Simulation summary

InGaZnO₄ (amorphous, low density, 5.53 g/cm³), Zn atom (neighbours O at 1.84, 1.95, 2.06 and 2.15 Å; nearest metal Zn at 2.70 Å), pristine, quenched model 3; HSE06 ΔSCF on r²SCAN geometries (remark: not checked against measurements; a learned potential made the glass); Zn 2p BE shift vs. mean Zn BE of the defect-free film 0.18 eV